Computed values

| Formula | Symmetry | System | Functional | E$_f$ [eV] |
|---|---|---|---|---|
| B2 PdMn | Pm$\bar{3}$m, no. 221 | neutral Mn-site vacancy (V$_\text{Mn}$), 32-atom cell, Mn-rich | DFT (r2SCAN) | 1.6 |
| rhombohedral Sb$_2$Te$_3$ | - | neutral Te antisite on the Sb site (Te$_\text{Sb}$), 35-atom cell, Sb-rich | PET-OMAD-S+D3(BJ) (machine-learned potential) | 0.7 |